First-principles data

Formula  Space group  Case  Method  Result
MgZr2Sn  I4/mmm  neutral Mg-on-Sn antisite, 36-atom cell  r2SCAN  average outward relaxation of the first-neighbor shell around the defect -0.011 Å; maximum host-atom displacement 0.041 Å
YRhGe  Pnma  (110) surface, 7.2 Å film  r2SCAN+SOC  mean density of states in a window of roughly ±0.2 eV centred on E_F 0.563 states/eV per atom
CsRbSb₂S₄ (100)  C2, monoclinic  slab thickness = 19.7 Å  optPBE-vdW  calculated electronic band gap 1.7 eV
Ca8Rh  Fm-3m  (111) surface, 6.4 Å film  r2SCAN  mean nearest-neighbour distance 2.969 Å; extent of the slab's atomic coordinates along the surface normal 3.058 Å; minimum interatomic distance 2.731 Å